Computed values

r2SCANh predicts that LaScSe3 in Pnma has a magnetization M of 0.00 μ_B/atom.
HSEsol predicts that CsSe<sub>6</sub>Sn<sub>2</sub>Tl in P-31m has a computed minimum vertical gap between the valence and conduction bands of 1.47 eV, a density of 5.11 g/cm³ and an E<sub>compound</sub> − E<sub>competing</sub> phases of 25 meV per atom.